crystal	space group	case	theory	remark	result
Mg2AgO6I	R3	neutral I-on-Mg antisite (site 1 of 2), 40-atom cell	GGA-PBEsol	-	net spin moment of the cell 1 μB; largest spin moment on one atom 0.190 μB
cubic TiTaMoRu	F$\bar{4}$3m	neutral ruthenium-on-titanium antisite, vs. pure elements, 32 atoms/cell	SG4	doubtful: it includes the strain energy of another functional's geometry	formation energy 1.16 eV
Ta3Nb5P8	Cm	neutral P vacancy (site 4 of 8), 32-atom cell, from the pure elements	HSE	doubtful: it includes the strain energy of another functional's geometry	formation energy 4.77 eV
orthorhombic Ag$_5$Cu$_4$	Fmm2	(100) face, 7.8 Å thick film	HSE	-	calculated band gap 0.00 eV
trigonal IrGe$_4$	P3$_1$21	-	rev-vdW-DF2	-	density of states within about 0.4 eV of the Fermi level 0.240 states/eV per atom
tetragonal InAl$_3$P$_2$As$_2$	P$\bar{4}$m2	-	sX-LDA	-	calculated widest gap near the Fermi level 1.663 eV; calculated gap between filled and empty levels 1.663 eV
triclinic CsTiSeS$_2$	P$\bar{1}$	(100) face, 16.1 Å thick film	HSE	-	calculated smallest direct gap 1.894 eV
orthorhombic LaTiO$_3$	-	(100) face, 11.2 Å thick film	optPBE-vdW	-	density of states within about 0.2 eV of the Fermi level 0.461 states/eV per atom